DFT results

* LiSrPO4 (space group P61, hexagonal): r²SCAN with spin–orbit coupling valence spin splitting 0.00 meV, conduction spin splitting 0.00 meV
* Tl2BiAuBr6 (space group P1, triclinic): r²SCAN with spin–orbit coupling valence spin splitting 65 meV, conduction spin splitting 78 meV, conduction spin splitting coefficient α 0.41 eV Å
* KNO2 (space group Cm): r²SCAN with spin–orbit coupling valence spin splitting 0.00 meV, conduction spin splitting 0.00 meV
* SrLaAgSe3 (space group P21/m, monoclinic): r²SCAN with spin–orbit coupling valence spin splitting 0.00 meV, valence spin splitting coefficient α 0.00 eV Å, conduction spin splitting 0.00 meV, conduction spin splitting coefficient α 0.00 eV Å
* LiTaSiO5 (space group P21/c, monoclinic): r²SCAN with spin–orbit coupling valence spin splitting 0.00 meV, valence spin splitting coefficient α 0.00 eV Å, conduction spin splitting 0.00 meV, conduction spin splitting coefficient α 0.00 eV Å
* Ca2PoF2 (space group I4/mmm): r²SCAN with spin–orbit coupling valence spin splitting 0.00 meV, valence spin splitting coefficient α 0.00 eV Å, conduction spin splitting 0.00 meV, conduction spin splitting coefficient α 0.00 eV Å
* C8H15NO6 (space group P1): r²SCAN with spin–orbit coupling valence spin splitting 0.00 meV, conduction spin splitting 0.00 meV
* PCl5 (space group P4/n): r²SCAN with spin–orbit coupling valence spin splitting 0.00 meV, valence spin splitting coefficient α 0.00 eV Å, conduction spin splitting 0.00 meV, conduction spin splitting coefficient α 0.00 eV Å
* K6O2BrCl (space group Cmmm): r²SCAN with spin–orbit coupling valence spin splitting 0.00 meV, valence spin splitting coefficient α 0.00 eV Å, conduction spin splitting 0.00 meV, conduction spin splitting coefficient α 0.00 eV Å
* BaAg6Te4 (space group Cm, monoclinic): r²SCAN with spin–orbit coupling valence spin splitting 36 meV, valence spin splitting coefficient α 1.5 eV Å, conduction spin splitting 34 meV, conduction spin splitting coefficient α 1.4 eV Å
* CaP4O11 (space group P21/c, monoclinic): r²SCAN with spin–orbit coupling valence spin splitting 0.00 meV, valence spin splitting coefficient α 0.00 eV Å, conduction spin splitting 0.00 meV, conduction spin splitting coefficient α 0.00 eV Å
* CaGe2F6 (space group C2/c): r²SCAN with spin–orbit coupling valence spin splitting 0.00 meV, valence spin splitting coefficient α 0.00 eV Å, conduction spin splitting 0.00 meV, conduction spin splitting coefficient α 0.00 eV Å
* Pd2Te3 (space group Pmmn, orthorhombic): r²SCAN with spin–orbit coupling valence spin splitting 0.00 meV, valence spin splitting coefficient α 0.00 eV Å, conduction spin splitting 0.00 meV, conduction spin splitting coefficient α 0.00 eV Å
* Y4SeS5 (space group Immm): r²SCAN with spin–orbit coupling valence spin splitting 0.00 meV, valence spin splitting coefficient α 0.00 eV Å, conduction spin splitting 0.00 meV, conduction spin splitting coefficient α 0.00 eV Å
* Cs3SrMg2H9 (space group P-3m1): r²SCAN with spin–orbit coupling valence spin splitting 0.00 meV, valence spin splitting coefficient α 0.00 eV Å, conduction spin splitting 0.00 meV, conduction spin splitting coefficient α 0.00 eV Å
* RbAg(HF2)2 (space group I222): r²SCAN with spin–orbit coupling valence spin splitting 30 meV, valence spin splitting coefficient α 0.10 eV Å, conduction spin splitting 0.00 meV
* CaTiN2 (space group R-3m): r²SCAN with spin–orbit coupling valence spin splitting 0.00 meV, valence spin splitting coefficient α 0.00 eV Å, conduction spin splitting 0.00 meV, conduction spin splitting coefficient α 0.00 eV Å
* Cd3AsI2Br (space group Pm, monoclinic): r²SCAN with spin–orbit coupling valence spin splitting 0.00 meV, valence spin splitting coefficient α 0.06 eV Å, conduction spin splitting 6 meV, conduction spin splitting coefficient α 0.32 eV Å
* ZnGaF5 (space group Immm, orthorhombic): r²SCAN with spin–orbit coupling valence spin splitting 0.00 meV, valence spin splitting coefficient α 0.00 eV Å, conduction spin splitting 0.00 meV, conduction spin splitting coefficient α 0.00 eV Å
* C9H17NO4 (space group P21, monoclinic): r²SCAN with spin–orbit coupling valence spin splitting 0.00 meV, conduction spin splitting 0.00 meV
* RbTlUO4 (space group I4mm, tetragonal): r²SCAN with spin–orbit coupling valence spin splitting 18 meV, valence spin splitting coefficient α 0.21 eV Å, conduction spin splitting 35 meV, conduction spin splitting coefficient α 0.20 eV Å
* Rb2ThI5Cl (space group I4mm): r²SCAN with spin–orbit coupling valence spin splitting 0.00 meV, valence spin splitting coefficient α 0.12 eV Å, conduction spin splitting 0.00 meV
* Rb2PbGeI6 (space group Fm-3m, cubic): r²SCAN with spin–orbit coupling valence spin splitting 0.00 meV, valence spin splitting coefficient α 0.00 eV Å, conduction split off energy 0.96 eV, conduction spin splitting 0.00 meV, conduction spin splitting coefficient α 0.00 eV Å
* PtN2 (space group Pa-3): r²SCAN with spin–orbit coupling valence spin splitting 0.00 meV, valence spin splitting coefficient α 0.00 eV Å, conduction spin splitting 0.00 meV, conduction spin splitting coefficient α 0.00 eV Å